{"compound": "gaseous Ga(NCO)3", "system": "name: tris(isocyanato)gallium", "method": "binary-encounter-Bethe (BEB) theory on G0W0 levels//ωB97X-D3(BJ)", "remark": "this method missed its lab check", "peak electron-impact total ionization cross section (TICS) [Å²]": 15.8}
{"compound": "gaseous GaCl2(PH3)", "system": "name: dichloro(phosphine)gallium", "method": "binary-encounter-Bethe (BEB) theory on Hartree-Fock orbitals with an ωB97M-V threshold", "remark": "this method missed its lab check", "peak electron-impact total ionization cross section (TICS) [Å²]": 13.9}
{"compound": "gaseous BFCl2", "system": "name: dichlorofluoroborane", "method": "binary-encounter-Bethe (BEB) theory on Hartree-Fock orbitals with an ωB97M-V threshold", "remark": "this method missed its lab check", "peak electron-impact total ionization cross section (TICS) [Å²]": 8.05}
{"compound": "gaseous GeCl3(acac)", "system": "name: (acetylacetonato)trichlorogermane", "method": "binary-encounter-Bethe (BEB) theory on G0W0 levels//ωB97X-D3(BJ)", "remark": "this method missed its lab check", "peak electron-impact total ionization cross section (TICS) [Å²]": 28.3}
{"compound": "gaseous PCl2(NEtMe)", "system": "name: dichloro(ethylmethylamino)phosphine", "method": "binary-encounter-Bethe (BEB) theory on G0W0 levels//ωB97X-D3(BJ)", "remark": "this method missed its lab check", "peak electron-impact total ionization cross section (TICS) [Å²]": 21.4}
{"compound": "gaseous Si(SiMe3)F2", "system": "name: difluoro(trimethylsilyl)silicon", "method": "binary-encounter-Bethe (BEB) theory on Hartree-Fock orbitals with an ωB97M-V threshold", "remark": "this method missed its lab check", "peak electron-impact total ionization cross section (TICS) [Å²]": 15.9}
{"compound": "gaseous TiF4(C2H4)", "system": "name: (ethylene)tetrafluorotitanium", "method": "binary-encounter-Bethe (BEB) theory on G0W0 levels//ωB97X-D3(BJ)", "remark": "not checked against measurements", "peak electron-impact total ionization cross section (TICS) [Å²]": 12.9, "electron impact energy at maximum σ_ion [eV]": 100}
{"compound": "gaseous BiBr2", "system": "name: bismuth dibromide", "method": "binary-encounter-Bethe (BEB) theory on G0W0 levels//ωB97X-D3(BJ)", "remark": "this method missed its lab check", "peak electron-impact total ionization cross section (TICS) [Å²]": 14.1}
{"compound": "gaseous Pt(C2Me2)(CO)2", "system": "name: (2-butyne)dicarbonylplatinum", "method": "binary-encounter-Bethe (BEB) theory on Hartree-Fock orbitals with an ωB97M-V threshold", "remark": "not checked against measurements", "peak electron-impact total ionization cross section (TICS) [Å²]": 20.2, "electron impact energy at maximum σ_ion [eV]": 82}
{"compound": "gaseous CdI2", "system": "name: cadmium diiodide", "method": "binary-encounter-Bethe (BEB) theory on G0W0 levels//ωB97X-D3(BJ)", "remark": "this method missed its lab check", "peak electron-impact total ionization cross section (TICS) [Å²]": 15.2}
{"compound": "gaseous InCpCl2", "system": "name: dichloro(cyclopentadienyl)indium", "method": "binary-encounter-Bethe (BEB) theory on Hartree-Fock orbitals with an ωB97M-V threshold", "remark": "this method missed its lab check", "peak electron-impact total ionization cross section (TICS) [Å²]": 20.0}
{"compound": "gaseous In(SiMe3)Cl2", "system": "name: dichloro(trimethylsilyl)indium", "method": "binary-encounter-Bethe (BEB) theory on Hartree-Fock orbitals with an ωB97M-V threshold", "remark": "this method missed its lab check", "peak electron-impact total ionization cross section (TICS) [Å²]": 21.3}
{"compound": "gaseous ZrCp2Me", "system": "name: bis(cyclopentadienyl)(methyl)zirconium", "method": "binary-encounter-Bethe (BEB) theory on G0W0 levels//ωB97X-D3(BJ)", "remark": "not checked against measurements", "peak electron-impact total ionization cross section (TICS) [Å²]": 33.9, "electron impact energy at maximum σ_ion [eV]": 68}
{"compound": "gaseous Co(SiH3)(CO)", "system": "name: carbonyl(silyl)cobalt", "method": "binary-encounter-Bethe (BEB) theory on G0W0 levels//ωB97X-D3(BJ)", "remark": "not checked against measurements", "peak electron-impact total ionization cross section (TICS) [Å²]": 11.8, "electron impact energy at maximum σ_ion [eV]": 78}
{"compound": "gaseous ReS2", "system": "name: rhenium disulfide", "method": "binary-encounter-Bethe (BEB) theory on G0W0 levels//ωB97X-D3(BJ)", "remark": "not checked against measurements", "peak electron-impact total ionization cross section (TICS) [Å²]": 13.6, "electron impact energy at maximum σ_ion [eV]": 61}
{"compound": "gaseous Mo(NtBu)(NMe2)", "system": "name: (tert-butylimido)(dimethylamido)molybdenum", "method": "binary-encounter-Bethe (BEB) theory on G0W0 levels//ωB97X-D3(BJ)", "remark": "not checked against measurements", "peak electron-impact total ionization cross section (TICS) [Å²]": 29.6, "electron impact energy at maximum σ_ion [eV]": 70}
{"compound": "gaseous AlH3(NMe3)", "system": "name: trihydrido(trimethylamine)aluminium", "method": "binary-encounter-Bethe (BEB) theory on Hartree-Fock orbitals with an ωB97M-V threshold", "remark": "this method missed its lab check", "peak electron-impact total ionization cross section (TICS) [Å²]": 14.5}
{"compound": "gaseous tBu", "system": "name: tert-butyl radical", "method": "binary-encounter-Bethe (BEB) theory on G0W0 levels//ωB97X-D3(BJ)", "remark": "this method missed its lab check", "peak electron-impact total ionization cross section (TICS) [Å²]": 12.0}
{"compound": "gaseous GeCl3(OAc)", "system": "name: (acetato)trichlorogermane", "method": "binary-encounter-Bethe (BEB) theory on G0W0 levels//ωB97X-D3(BJ)", "remark": "this method missed its lab check", "peak electron-impact total ionization cross section (TICS) [Å²]": 20.0}
{"compound": "gaseous GeBr2I2", "system": "name: dibromodiiodogermane", "method": "binary-encounter-Bethe (BEB) theory on G0W0 levels//ωB97X-D3(BJ)", "remark": "this method missed its lab check", "peak electron-impact total ionization cross section (TICS) [Å²]": 22.5}
{"compound": "gaseous SiH3(dmp)", "system": "name: (3-dimethylaminopropyl)silane", "method": "binary-encounter-Bethe (BEB) theory on G0W0 levels//ωB97X-D3(BJ)", "remark": "this method missed its lab check", "peak electron-impact total ionization cross section (TICS) [Å²]": 21.8}
{"compound": "gaseous SCl", "system": "name: sulfur monochloride", "method": "binary-encounter-Bethe (BEB) theory on G0W0 levels//ωB97X-D3(BJ)", "remark": "this method missed its lab check", "peak electron-impact total ionization cross section (TICS) [Å²]": 7.15}
{"compound": "gaseous Ni(MeCp)F", "system": "name: fluoro(methylcyclopentadienyl)nickel", "method": "binary-encounter-Bethe (BEB) theory on G0W0 levels//ωB97X-D3(BJ)", "remark": "not checked against measurements", "peak electron-impact total ionization cross section (TICS) [Å²]": 18.2, "electron impact energy at maximum σ_ion [eV]": 89}
{"compound": "gaseous BMeCl", "system": "name: chloro(methyl)boron", "method": "binary-encounter-Bethe (BEB) theory on Hartree-Fock orbitals with an ωB97M-V threshold", "remark": "this method missed its lab check", "peak electron-impact total ionization cross section (TICS) [Å²]": 8.02}
{"compound": "gaseous TaMeCl3", "system": "name: trichloro(methyl)tantalum", "method": "binary-encounter-Bethe (BEB) theory on G0W0 levels//ωB97X-D3(BJ)", "remark": "not checked against measurements", "peak electron-impact total ionization cross section (TICS) [Å²]": 18.4, "electron impact energy at maximum σ_ion [eV]": 68}
{"compound": "gaseous Zr(NMe2)3(SMe)", "system": "name: tris(dimethylamido)(methanethiolato)zirconium", "method": "binary-encounter-Bethe (BEB) theory on G0W0 levels//ωB97X-D3(BJ)", "remark": "not checked against measurements", "peak electron-impact total ionization cross section (TICS) [Å²]": 39.4, "electron impact energy at maximum σ_ion [eV]": 70}
{"compound": "gaseous ZrEt", "system": "name: ethylzirconium", "method": "binary-encounter-Bethe (BEB) theory on G0W0 levels//ωB97X-D3(BJ)", "remark": "not checked against measurements; a ground state's spin is unsure", "peak electron-impact total ionization cross section (TICS) [Å²]": 13.9, "electron impact energy at maximum σ_ion [eV]": 56}
{"compound": "gaseous MnH2", "system": "name: manganese dihydride", "method": "binary-encounter-Bethe (BEB) theory on G0W0 levels//ωB97X-D3(BJ)", "remark": "not checked against measurements", "peak electron-impact total ionization cross section (TICS) [Å²]": 4.93, "electron impact energy at maximum σ_ion [eV]": 68}
{"compound": "gaseous W(CO)4(NMe3)", "system": "name: tetracarbonyl(trimethylamine)tungsten", "method": "binary-encounter-Bethe (BEB) theory on G0W0 levels//ωB97X-D3(BJ)", "remark": "not checked against measurements", "peak electron-impact total ionization cross section (TICS) [Å²]": 30.5, "electron impact energy at maximum σ_ion [eV]": 79}
{"compound": "gaseous TeF2", "system": "name: tellurium difluoride", "method": "binary-encounter-Bethe (BEB) theory on Hartree-Fock orbitals with an ωB97M-V threshold", "remark": "this method missed its lab check", "peak electron-impact total ionization cross section (TICS) [Å²]": 5.95}
{"compound": "gaseous SnMe(NMe2)2", "system": "name: bis(dimethylamido)(methyl)tin", "method": "binary-encounter-Bethe (BEB) theory on G0W0 levels//ωB97X-D3(BJ)", "remark": "this method missed its lab check", "peak electron-impact total ionization cross section (TICS) [Å²]": 25.7}
{"compound": "gaseous PH(iPr)", "system": "name: hydrido(isopropyl)phosphorus", "method": "binary-encounter-Bethe (BEB) theory on Hartree-Fock orbitals with an ωB97M-V threshold", "remark": "this method missed its lab check", "peak electron-impact total ionization cross section (TICS) [Å²]": 12.1}